DFT results

Task: estimate the LC-ωPBE-D3(BJ)/SMD//B3LYP-D4 result for the aqueous cleavage of the Si-C bond of Si(OH)3-C2H5 (a cluster model of a low-k film, as made or after a plasma) by F⁻ (3 further explicit waters, etchant at 1 mol/L, associative path) (remark: this method missed its lab check; the change with temperature is unreliable).
Answer: base-10 logarithm of the per-bond Eyring rate in s⁻¹ at 80 °C and an etchant concentration of 1 mol L⁻¹ -16.2